Computed values

1. atomic F adsorbed on Ru(0001), with a quarter layer of O in hcp hollows (2×2), coverage of 0.99 nm⁻²: r2SCAN+rVV10 shortest interfacial F-Ru bond, adsorbate F to substrate Ru 1.92 angstrom